Compound  Symmetry  Case  Theory  Remark  Result
SnPtO4  I41md  -  HSE06  without LO-TO splitting  highest Γ-point phonon frequency 804 cm⁻¹
V4GeTe8  F-43m  -  PBEsol  -  elastic stiffness c44 36.63 GPa; maximum site-projected spin moment 1.078 μ_B; ν (Hill average) 0.248; longitudinal wave speed cL in a polycrystal 3.896 km/s; transverse elastic wave velocity in the polycrystal 2.256 km/s; θD from the mean sound velocity 257.5 K
YRuSi  P-6m2  -  r2SCAN+SOC  -  mean density of states in a window of roughly ±0.2 eV centred on EF 0.716 states/eV per atom; mean Fermi velocity ⟨vF⟩ 3.881 10⁵ m/s
Zr2NiAl  Pmm2  -  SCAN+rVV10  -  ΔEf -0.3 eV per atom
Ca2ZnNAs  P21/m  -  PET-OMat-S (machine-learned potential)  -  lowest optical phonon frequency at Γ (imaginary shown as negative) 69.32 cm⁻¹; directionally averaged lattice thermal conductivity κL at room temperature 3.041 W/m-K; average κL at room temperature (isotopically pure) 3.067 W/m-K
Mg4HgS2Se3  R3m  -  HSE06  -  calculated energy gap 1.7 eV
Mg2Zn2STe3  Pmm2  -  PBEsol  -  lowest optical phonon frequency at Γ (imaginary shown as negative) 41.02 cm⁻¹
V3Pd2  I4/mmm  -  PET-MAD-S 1.6 (machine-learned potential)  -  modulus of rigidity (Hill average) 54.10 GPa; Young's modulus E in the Hill approximation 146.5 GPa; elastic stiffness c11 228.5 GPa; elastic stiffness c12 138.5 GPa; elastic stiffness c13 140.3 GPa; elastic stiffness c33 208.4 GPa
In3GaAsPSb2  Cm  biaxially strained by -1.5% in the (001) plane  PBEsol  -  lowest optical phonon frequency at Γ (imaginary shown as negative) 31.93 cm⁻¹
As2OSeS  P1  -  AM05  doubtful: the cells may differ in a second way, such as a distortion that only some of them made, so their differences needn't come from the stated change  average volume per atom 22 Å³ per atom
Al2B3P4Sb  R3m  -  PBEsol  -  lowest optical phonon frequency at Γ (imaginary shown as negative) 72.74 cm⁻¹
Cs2PdH3Cl  Amm2  -  LC-ωPBE  -  bulk modulus B0 8 GPa